First-principles data

Calculations on a dilute Sc solute in Hf6N in P-31m with r²SCAN yield a heat of solution of Sc of 0.10 eV, a heat of solution of Sc at saturation of 0.32 eV and a change of volume by one atom of Sc of 1.0 Å³.
With r2SCAN+rVV10, we obtain for tetragonal ScHfSb in P4/nmm, No. 129 a density of 8.46 g/cm³, an energy above competing phases of 12 meV/atom, a cohesive energy of 5.34 eV/atom and a states at Fermi level of 0.81 per eV per atom.